Calculated properties

the Ta4CoAl (110) surface (space group P4/mcc, tetragonal) (8.8-Å-thick slab) was studied in r²SCAN+rVV10, where its surface energy γ equals 3.26 J m-2.
A (010)-oriented film of CaNiAl (around 8 Å in thickness, indices relative to the ordered structure's axes, outermost Ni exchanged for Pt) was studied in DFT-r2SCAN, where its electron work function equals 3.16 eV.
P at the S position in CoAl2S4 (space group I4_1/amd, tetragonal) (sublattice concentration 1/16) was studied in DFT-HSE06 (remark: not the ground state), where its calculated largest spacing between adjacent energy levels near the Fermi level equals 0.960 eV, its calculated HOMO-LUMO gap equals 0.000 eV, its total spin moment per cell equals 11 Bohr magnetons and its largest local magnetic moment (spin contribution) equals 2.558 Bohr magnetons.
RhAg7 (space group Fm-3m, cubic) was studied in SOGGA, where its average DOS within approximately ±0.4 eV of the Fermi level equals 0.447 states/eV per atom, its shear modulus (VRH average) equals 39.63 GPa, its modulus of elasticity (Hill average) equals 108.7 GPa, its c11 equals 167.9 GPa, its c12 equals 127.6 GPa and its c44 equals 62.15 GPa.
A neutral Se vacancy in AgCuHgGeSe4 (space group I-4) (32-atom cell, from the pure elements) was studied in DFT-r2SCAN, where its defect formation energy equals 1.67 eV.
Within r²SCAN+SOC, Cl at the Se position in Nb5Se4 (space group I4/m, tetragonal) (sublattice concentration 1/12) (remark: doubtful: it includes the strain energy of another functional's geometry) is found to have a substitutional energy of 1.12 eV.
TaNbCo (space group Fmmm, orthorhombic) was studied in DFT-PBEsol, where its average DOS within approximately ±0.2 eV of the Fermi level equals 0.859 states/eV per atom, its shear modulus (VRH average) equals 77.52 GPa, its modulus of elasticity (Hill average) equals 208.9 GPa, its ν_VRH equals 0.347, its speed of sound (longitudinal, polycrystalline) equals 5.209 km s⁻¹ and its aggregate shear-wave velocity V_S equals 2.518 km s⁻¹.
Within DFT (LDA), FeZn (space group P4/mmm) is found to have a total magnetic moment per atom of 1.21 μB per atom.
Sn substituting for As in Ca5As4P4 (space group C2/m) (1 in 8) was studied in DFT-HSE06 (remark: doubtful), where its total spin moment per cell equals 1 Bohr magnetons.
Within EV93, the (100) surface of Cu5In (space group Cmmm) (3.8 Å film) (remark: doubtful) is found to have an average DOS within approximately ±0.2 eV of the Fermi level of 0.315 states/eV per atom.
Within DFT-r2SCAN, the TaSi2C3 (100) surface (space group I-4m2, tetragonal) (4.8-Å-thick slab) is found to have a surface energy γ of 2.04 J m-2.
Within DFT-r2SCAN, a neutral Ga-on-P antisite defect (site 1 of 3) in In3Ga2P5 (space group Imm2, orthorhombic) (30-atom cell, μ_i = μ_i(pure element)) is found to have a defect formation energy of 2.57 eV.
Mo2S3 (space group P2_1/m, monoclinic) was studied in DFT-r2SCAN, where its lattice parameter along the a axis equals 6.139 angstrom, its lattice parameter b equals 3.212 angstrom, its c-axis length equals 8.676 angstrom, its ρ_calc equals 5.731 g/cm3, its ⟨d_NN⟩ equals 2.384 angstrom and its cell angle beta (conventional cell) equals 102.6 °. In experiments on Mo2S3 (P21/m), the density is 5.91 g/cm³ (288 K).
A neutral Ge vacancy (site 1 of 3) in La2Pt3InGe4 (space group P-4m2, tetragonal) (30 atoms/cell) was studied in DFT-r2SCAN, where its mean outward NN displacement Δr around the defect equals 0.013 angstrom and its displacement d_max of the most displaced host atom equals 0.093 angstrom.
Within PBEsol+DMFT, Co2B (space group I4/mcm) is found to have a highest long-lived on-site d-electron moment in the paramagnetic (PM) phase of 0.460 Bohr magnetons and a largest instantaneous d-shell magnetic moment of 1.494 Bohr magnetons.
A neutral Zn-on-Pd antisite in SrPdNiZn (space group R3m) (32-atom cell, from the pure elements) was studied in PET-OMat-S (machine-learned potential), where its defect formation energy equals 0.42 eV.